* tetragonal rutile SnO2, zinc incorporated on the tin sublattice, charge -1, spin 1/2, about Cs symmetry, nucleus: Sn with 6 O at 1.99 to 2.16 Å, 2.16 Å from the atom with the most spin: HSE06 (remark: the isotropic part lacks core polarization) Fermi contact term of the ¹¹⁹Sn hyperfine interaction 115 MHz, ¹¹⁹Sn dipolar hyperfine coupling T (A∥ = a_iso + 2T) 6.22 MHz